Calculated properties

| Formula | Case | Method | Remark | Relaxation volume of the defect with charge +2, electron chemical potential at the VBM [Å³] | V<sub>rel</sub> (q = +2, E<sub>F</sub> = CBM) [Å³] | Formation energy shift per percent of tensile biaxial (001) strain, q = +2, at E<sub>F</sub> = E<sub>V</sub> [meV/%] | Minimum ∂E<sub>form</sub>/∂ε over orientations, uniaxial tension along [100] with lateral relaxation, charge state +2, Fermi level at E<sub>v</sub> [meV/%] | max. dE_f/dε over orientations (uniaxial stress ∥ [100], tensile ε > 0, q = +2, E<sub>F</sub> = E<sub>VBM</sub>) [meV/%] |
|---|---|---|---|---|---|---|---|---|
| hafnon (HfSiO<sub>4</sub>) | complex formed by silicon-site phosphorus and oxygen-site fluorine, most stable geometry for each charge state | DD-r2SCAN | the pair may not be bound; not checked against measurements | 1.1 | 8.9 | -38 | -47 | 11 |